Calculated properties

Q: What does r²SCAN give for a Ga atom (bonded to 4 O; 3.44 Å from the defect) at an O vacancy holding one H (charge -1; as H on metal; the missing O was bonded to 2 In and 1 Zn; nearest metals In at 1.8 Å, In at 1.8 Å, Zn at 2.0 Å, Ga at 3.0 Å and Ga at 3.4 Å) in InGaZnO4 (amorphous, quench rate = 3 K/ps) (remark: not checked against measurements; a learned potential made the glass; metals trap two of the electrons, and in HSE06 such forms are almost never as stable as charge +1; without the cell's charged background, about 0.2 eV higher per unit of positive charge; with the core hole its sign may differ)?
A: The initial-state Ga 1s binding-energy shift (relative to its element's mean in the defect-free film) is -0.04 eV and the initial-state Ga 1s binding-energy shift (relative to the same atom without the defect) is -0.04 eV.